Computed values

Within r²SCAN, LaYZn2Ge2 (P6_3/mmc, No. 194) is found to have a 5d orbital population per La atom (occupied states) of 2.2, a normalized first moment of the occupied La 5d projected density of states about E_F of -2.45 eV, a 4f orbital population per La atom (occupied states) of 0.2, a normalized first moment of the occupied La 4f projected density of states about E_F of -1.67 eV, a 4d orbital population per Y atom (occupied states) of 2.4 and a normalized first moment of the occupied Y 4d projected density of states about E_F of -2.34 eV.
SrCu2Sn2 (I4/mmm) was studied in r²SCAN, where its 3d orbital population per Cu atom (occupied states) equals 9.8, its normalized first moment of the occupied Cu 3d projected density of states about E_F equals -3.16 eV, its 5s orbital population per Sn atom (occupied states) equals 1.6, its normalized first moment of the occupied Sn 5s projected density of states about E_F equals -7.53 eV, its 5p orbital population per Sn atom (occupied states) equals 3.4 and its normalized first moment of the occupied Sn 5p projected density of states about E_F equals -2.61 eV.
Tb4Sb3 (I-43d, No. 220) was studied in r2SCAN+rVV10, where its 5d orbital population per Tb atom (occupied states) equals 2.2, its normalized first moment of the occupied Tb 5d projected density of states about E_F equals -2.35 eV, its 5s orbital population per Sb atom (occupied states) equals 1.5, its normalized first moment of the occupied Sb 5s projected density of states about E_F equals -9.83 eV, its 5p orbital population per Sb atom (occupied states) equals 3.7 and its normalized first moment of the occupied Sb 5p projected density of states about E_F equals -3.07 eV.
Within r²SCAN, Ca8Ga2Al (Immm, No. 71) is found to have a 4s orbital population per Ga atom (occupied states) of 1.6, a normalized first moment of the occupied Ga 4s projected density of states about E_F of -5.81 eV, a 4p orbital population per Ga atom (occupied states) of 3.8, a normalized first moment of the occupied Ga 4p projected density of states about E_F of -1.21 eV, a 3p orbital population per Al atom (occupied states) of 3.8 and a normalized first moment of the occupied Al 3p projected density of states about E_F of -1.15 eV.
Within r²SCAN, NiAs-type CrSe (P6_3/mmc, No. 194) is found to have a 3d orbital population per Cr atom (occupied states) of 4.8, a normalized first moment of the occupied Cr 3d projected density of states about E_F of -2.38 eV, a 4p orbital population per Se atom (occupied states) of 4.8 and a normalized first moment of the occupied Se 4p projected density of states about E_F of -4.48 eV.
Sr3MgI6Br2 (C2/m, No. 12) was studied in r2SCAN+rVV10, where its 5p orbital population per I atom (occupied states) equals 5.7, its centre of gravity of the occupied I 5p states with respect to the top of the valence band equals -1.24 eV, its 4p orbital population per Br atom (occupied states) equals 5.8 and its centre of gravity of the occupied Br 4p states with respect to the top of the valence band equals -1.93 eV.
Within r²SCAN, Nb2Ru5ZnB2 (P4/mbm, No. 127) is found to have a 2p orbital population per B atom (occupied states) of 2.4 and a normalized first moment of the occupied B 2p projected density of states about E_F of -4.34 eV.
K2MgPuCl6 (P2_1/c, No. 14) was studied in r2SCAN+U, where its 3p orbital population per K atom (occupied states) equals 5.9, its centre of gravity of the occupied K 3p states with respect to the top of the valence band equals -15.88 eV, its 6d orbital population per Pu atom (occupied states) equals 0.9, its centre of gravity of the occupied Pu 6d states with respect to the top of the valence band equals -6.10 eV, its 5f orbital population per Pu atom (occupied states) equals 6.0 and its centre of gravity of the occupied Pu 5f states with respect to the top of the valence band equals -0.37 eV.